First-principles data

MoF5(a) → MoF4(a) + F(a) on the Mo(111) facet was studied in harmonic transition-state theory on r²SCAN+rVV10//rev-vdW-DF2 (remark: the same calculation in rev-vdW-DF2 missed its lab check on barriers; it probably has a faster way to split; no saddle, as the path falls straight to the products; a reactant or product has no intact minimum; further bonds break past the saddle), where its reactive sticking coefficient at 300 °C (log10) equals 0.0.